a-Al2O3 with a surface OH coverage of 7.2 per nm², reaction O-H* + Zr(NMe2)4 → O-Zr(NMe2)3* + HNMe2 (Zr(NMe2)4 = tetrakis(dimethylamido)zirconium), A = 1.11 nm² per cell / r²SCAN+rVV10 (remark: one patch of a glass that a learned potential made; the slab has a lower form) / Zr–O bond length of the newly formed bond in the product: 2.47 angstrom
m-ZrO2(-111) surface hydroxylated with 4.5 bridge-bonded OH per nm², reaction O-H* + ZrCp(NMe2)3 → O-Zr(C5H5)(NMe2)2* + HNMe2 (first ligand exchange), A = 1.33 nm² per surface cell / r²SCAN+rVV10 / length of the newly formed Zr-O bond in the product: 2.29 angstrom
Cu2O(100) with a bridging OH density of 5.6 nm⁻², as a model of the native oxide on Cu, reaction O-H* + Zr(NMe2)4 → O-Zr(NMe2)3* + HNMe2 (Zr(NMe2)4 = tetrakis(dimethylamido)zirconium), A = 1.43 nm² per cell / r²SCAN+rVV10 / Zr–O bond length of the newly formed bond in the product: 1.97 angstrom
α-cristobalite SiO2(101) with 4.9 single Si-OH groups per nm², reaction O-Zr(C5H5)(NMe2)2* + H2O → O-Zr(C5H5)(NMe2)(OH)* + HNMe2 (co-reactant's ligand exchange; following O-H* + ZrCp(NMe2)3 → O-Zr(C5H5)(NMe2)2* + HNMe2; the grafted Zr is bonded to one O of the surface), A = 1.63 nm² per surface cell / r²SCAN+rVV10 / length of the newly formed Zr-O bond in the product: 1.97 angstrom / length of the newly formed H-O bond in the product: 0.98 angstrom
OH-terminated amorphous InGaZnO4 (6.9 OH/nm²), reaction O-ZrCl3* + H2O → O-ZrCl2(OH)* + HCl (co-reactant's ligand exchange; following O-H* + ZrCl4 → O-ZrCl3* + HCl; the grafted Zr is bonded to one O and one OH of the surface), A = 1.16 nm² per surface cell / r²SCAN+rVV10 (remark: one patch of a glass that a learned potential made; other bonds change too; the reference surface relaxed to a lower form) / length of the newly formed Zr-O bond in the product: 1.92 angstrom